Compound, Case, Theory, Remark, Net Ru growth per cycle (100 °C) [atoms/nm²], Net Ru growth per cycle (200 °C) [atoms/nm²]
thermal atomic layer deposition of Ru on Ru(0001) using RuCp2 and O₃, "doses: 10 Pa for 2 s then 100 Pa for 10 s, with 5 s purges", a mean-field microkinetic model on r2SCAN+rVV10//rev-vdW-DF2 (worse than guessing on published processes), "this model missed its lab check; the model has no sink for the precursor's carbon, so any that stays limits growth; no growth of Ru, with solid RuO2 favoured; that may be false, as this functional puts deposition too far uphill", 0.00, 0.00